First-principles data

Calculations on Cd1 Ge1 P1 Sb1 (space group Cc) (ordered P1 structure with 67% unlike-atom pairs) with r²SCAN yield a total energy with respect to the I212121-ordered phase of -28.24 meV per atom. Calculations on As1 Ge1 Mg1 Sb1 (space group P1) with OFR2 (remark: doubtful: it includes the strain energy of another functional's geometry) yield a total energy with respect to the I212121-ordered phase of 53.29 meV per atom. With PBEsol, we obtain for Al1 Cu1 S1 Te1 (space group Ama2) (remark: doubtful: it relaxed to a cell whose proportions differ from the given one's by over 8%) a total energy with respect to the I212121-ordered phase of 37.11 meV per atom. With r²SCAN, we obtain for Ag1 In1 Se1 Te1 (space group Pc) (ordered P1 structure with 50% unlike-atom pairs) a total energy with respect to the I212121-ordered phase of 5.488 meV per atom. Calculations on CdSnAsP (space group C2) (C2 order with 67% unlike pairs) with PET-OMat-S (machine-learned potential) yield a total energy with respect to the I212121-ordered phase of -0.006 meV per atom.